DFT results

1. MgHgTe2 (Pmn21), at 4 GPa: hybrid DFT (HSE06) mean nearest-neighbour distance 2.726 angstrom
2. AlGaO$_{3}$ (R$\bar{3}$): DFT (LDA) volume per atom 8.9 Å³ per atom
3. As$_{2}$Au$_{3}$H$_{3}$La$_{3}$Sb (R3): PET-MAD-S 1.6 (machine-learned potential) volume per atom 19.5 Å³ per atom
4. Al$_{2}$As$_{2}$InP (Imm2), at 1 gigapascals: DFT (r2SCAN) calculated smallest direct gap 2.144 eV
5. AgCdNaS$_{4}$Sn (I$\bar{4}$): MACE-MPA-0 (machine-learned potential) stiffness matrix element C44 16.36 GPa, Poisson's ratio from the Hill-averaged bulk and shear moduli 0.367, longitudinal wave speed c$_{L}$ in a polycrystal 3.804 km/s, polycrystalline shear wave velocity 1.742 km/s, elastic-constant Debye temperature T$_{D}$ 196.1 K
6. NaH2SI (Pmma): hybrid DFT (HSE06) formation enthalpy -0.69 eV per atom
7. RbLi2Bi (Pmmn): DFT (PBEsol) elastic-constant Debye temperature T$_{D}$ 164.8 K
8. CaPtAgGe2 (I-4m2): PBEsol+SOC electronic density of states near the Fermi level (within about 0.2 eV) 0.462 states/eV per atom